a single Mo adatom on Co(0001) / RPBE (remark: functionals disagree on its spin) / shortest distance to an Co atom at the transition state of the lowest-barrier hop 2.19 Å / zTS − z_top(clean) for the lowest-barrier hop 1.68 Å / net atomic charge from Bader analysis at the saddle of the easiest hop 0.35 e / magnitude of the adatom's Hirshfeld spin moment at the transition state of the lowest-barrier hop 1.11 Bohr magnetons